Calculated properties

| Compound | System | Theory | Remark | per-cell gain in infrared absorption intensity, given as that of one equally tall line [km/mol] |
|---|---|---|---|---|
| bare Ru(0001) | gain peak (mostly the C-O stretch of O bonded to C and Ru) in the infrared difference spectrum (after less before, reacting groups only, field normal to the surface, 20 cm-1 line width) of the step W(CO)5* → W(CO)4* + CO* (earlier: W(CO)6 dissociates at its bond to CO), 1.0 nm² cell | r2SCAN+rVV10 | not checked against measurements; the product may have lower forms | 5.0 |
| α-cristobalite SiO₂(101) surface with 4.9 single silanol groups per nm² | gain peak (mostly the C-H stretch of CH bonded to two C and Ru; the lower in wavenumber of 2 such) in the infrared difference spectrum (after less before, reacting groups only, field normal to the surface, 20 cm-1 line width) of the step Ru(chd)(CO)3 → Ru(chd)(CO)2* + CO (chd = 1,3-cyclohexadiene), 1.6 nm² cell | r2SCAN+rVV10 | not checked against measurements; the product may have lower forms | 12 |
| clean Ir(111) surface | gain peak (mostly the antisymmetric deformation of CH3 bonded to Pt) in the infrared difference spectrum (after less before, reacting groups only, field normal to the surface, 20 cm-1 line width) of the step Pt(MeCp)Me3 → C9H15Pt* + H* (Pt(MeCp)Me3 dissociates at a C-H bond of the ring's methyl), 1.0 nm² cell | r2SCAN+rVV10 | not checked against measurements; the product may have lower forms | 5.2 |
| (1̄11) facet of monoclinic HfO₂ hydroxylated to 2.3 terminal and 2.3 bridging OH sites per nm² | gain peak (mostly the O-H stretch of hydrogen-bonded OH bonded to two Hf; the highest in wavenumber of 3 such) in the infrared difference spectrum (after less before, reacting groups only, field normal to the surface, 20 cm-1 line width) of the step O-H* + TiCl4 → O-TiCl3* + HCl, 1.3 nm² cell | r2SCAN+rVV10 | not checked against measurements; the product may have lower forms | 37 |
| Si(100)-(2×1), with one H on each dimer atom | gain peak (mostly the bend of CH bonded to two C) in the infrared difference spectrum (after less before, reacting groups only, field normal to the surface, 20 cm-1 line width) of the step Si-H* + CoCp2 → Si-C5H5* + CoH(C5H5), 1.2 nm² cell | r2SCAN+rVV10 | not checked against measurements; the product may have lower forms | 1.5 |
| InGaZnO₄ (amorphous, surface OH: 6.9 nm⁻²) | gain peak (mostly the antisymmetric C-H stretch of CH3 bonded to C) in the infrared difference spectrum (after less before, reacting groups only, field normal to the surface, 20 cm-1 line width) of the step O-H* + ZnEt2 → O-ZnEt* + C2H6, 1.2 nm² cell | r2SCAN+rVV10 | not checked against measurements; one small patch, and a learned potential made the glass; noisy force constants; the product may have lower forms | 35 |
| hydroxylated α-Al2O3(0001), with 15.3 bridging OH per nm² | gain peak (mostly the O-H stretch of hydrogen-bonded OH bonded to two Al and Ru; the lower in wavenumber of 2 such) in the infrared difference spectrum (after less before, reacting groups only, field normal to the surface, 20 cm-1 line width) of the step O-H* + RuCp2 → O-Ru(C5H5)* + CpH, 1.4 nm² cell | r2SCAN+rVV10 | not checked against measurements; the product may have lower forms | 9.7 |
| hydroxylated (1̄11) surface of monoclinic ZrO₂ with 4.5 bridging OH groups per nm² | gain peak (mostly the O-H stretch of weakly hydrogen-bonded OH bonded to two Zr) in the infrared difference spectrum (after less before, reacting groups only, field normal to the surface, 20 cm-1 line width) of the step O-H* + HfCl4 → O-HfCl3* + HCl, 1.3 nm² cell | r2SCAN+rVV10 | not checked against measurements; the product may have lower forms | 1.6 |
| a-Si₃N₄ surface (4.3 NH₂ nm⁻², 4.3 NH nm⁻²) | gain peak (mostly the symmetric C-H stretch of CH3 bonded to N) in the infrared difference spectrum (after less before, reacting groups only, field normal to the surface, 20 cm-1 line width) of the step N-H* + Hf(NMe2)4 → N-Hf(NMe2)3* + HNMe2, 1.2 nm² cell | r2SCAN+rVV10 | not checked against measurements; one small patch, and a learned potential made the glass; the product may have lower forms | 130 |
| Ge(100)-(2×1), with one H on each dimer atom | gain peak (mostly the umbrella of CH3 bonded to Si) in the infrared difference spectrum (after less before, reacting groups only, field normal to the surface, 20 cm-1 line width) of the step Ge-H* + SiMe3(NMe2) → Ge-SiMe3* + HNMe2, 1.3 nm² cell | r2SCAN+rVV10 | not checked against measurements; the product may have lower forms | 4.8 |
| clean W(110) surface | gain peak (mostly the antisymmetric C-H stretch of CH3 bonded to Si) in the infrared difference spectrum (after less before, reacting groups only, field normal to the surface, 20 cm-1 line width) of the step SiMe3(NMe2) → SiMe3* + NMe2*, 1.1 nm² cell | r2SCAN+rVV10 | not checked against measurements; the product may have lower forms | 3.6 |